DFT results

Crystal; Space group; System; Theory; Work function [eV]
WHfO4; No. 65; (100) face, 13.5 Å thick layer; GGA-PBEsol; 4.75